{"formula": "PdSr₅", "sg": "#123", "xc": "HSE06", "calculated energy gap [eV]": 0.0}
{"formula": "Bi₂OYb₄", "sg": "#139", "xc": "PBEsol", "remark": "4f levels left out", "calculated energy gap [eV]": 0.3}
{"formula": "GeH₂Sr₃", "sg": "#63", "xc": "HSE06", "calculated energy gap [eV]": 0.8}
{"formula": "CuGeF4", "sg": "C2/c", "xc": "r²SCAN0", "calculated energy gap [eV]": 4.9}
{"formula": "I₂La₂Pb", "sg": "#166", "xc": "M05-2X", "calculated energy gap [eV]": 2.7}
{"formula": "Bi₆S₂Te₇", "sg": "#12", "xc": "evGW0@r²SCAN", "calculated energy gap [eV]": 0.7}
{"formula": "C₇H₇NO₃S", "sg": "#2", "case": "at 4 GPa", "xc": "SCAN+rVV10", "calculated energy gap [eV]": 1.7}
{"formula": "NbRu5Al4", "sg": "P4/mmm", "xc": "LAK", "calculated energy gap [eV]": 0.0}
{"formula": "AsNpS", "sg": "#129", "case": "+1.5% biaxial strain in the (001) plane, other dimensions held", "xc": "HISS", "calculated energy gap [eV]": 0.0}
{"formula": "AlBiSe", "sg": "#36", "xc": "HSE06", "calculated energy gap [eV]": 0.0}
{"formula": "Sc3SbTe2", "sg": "C2/m", "case": "C2/m order", "xc": "PBEsol", "calculated energy gap [eV]": 0.0}
{"formula": "MnCo2Pd9", "sg": "P4/mmm", "xc": "HSE03", "calculated energy gap [eV]": 0.0}
{"formula": "Bi6O8S", "sg": "R-3", "case": "at 2.5 GPa", "xc": "HSE06", "calculated energy gap [eV]": 2.7}
{"formula": "C46H26Br6N8O12", "sg": "P-1", "xc": "r²SCAN+D3(BJ)", "calculated energy gap [eV]": 1.5}
{"formula": "trizinc diantimonide", "sg": "#12", "case": "+2.4% biaxial strain in the (010) plane", "xc": "PBEsol", "calculated energy gap [eV]": 0.0}
{"formula": "BiCa₂CdSb", "sg": "#36", "xc": "LDA", "remark": "doubtful: the gap is so narrow that the bands may be crossed or inverted", "calculated energy gap [eV]": 0.1}